Computed values

[LDA] AuPtCaSr [C2]: density of states within about 0.4 eV of the Fermi level = 0.383 states/eV per atom